First-principles data

Within HSE06, B on C's site next to vanadium (V, which isn't a vacancy) on Si's site in 4H-SiC [P63mc] (4H polytype, charge -1, spin 1/2, on the quasi-cubic site of C and the quasi-cubic site of Si, about Cs symmetry, nucleus: Si with 4 C at 1.86 to 1.89 Å, 3.11 Å from the atom with the most spin, mean of 2 alike) (remark: a mean over unlike nuclei or directions; sensitive to the k-mesh; the isotropic part lacks core polarization) is found to have an isotropic ²⁹Si hyperfine parameter A_iso of -30.8 MHz and an anisotropic ²⁹Si hyperfine constant b (A∥ = a + 2b) of -1.53 MHz.
The Pt_{Si}–Te_{Si} complex in silicon (Si) (charge +1, spin 1/2, about Cs symmetry, nucleus: Si with 4 Si at 2.34 to 2.36 Å, 5.92 Å from the atom with the most spin) was studied in HSE06 (remark: rough, as it's sensitive to the k-mesh; the isotropic part lacks core polarization), where its isotropic ²⁹Si hyperfine parameter A_iso equals -9.78 MHz and its anisotropic ²⁹Si hyperfine constant b (A∥ = a + 2b) equals -2.22 MHz.
Within PBEsol on HSE06 geometries, interstitial Ir in beta-Si3N4 [P63/m] (charge +2, spin 1/2, about Ci symmetry, nucleus: Si with 4 N at 1.70 to 1.78 Å, 2.84 Å from the atom with the most spin, mean of 2 alike) (remark: the isotropic part lacks core polarization) is found to have an isotropic ²⁹Si hyperfine parameter A_iso of 2.95 MHz and an anisotropic ²⁹Si hyperfine constant b (A∥ = a + 2b) of -0.57 MHz.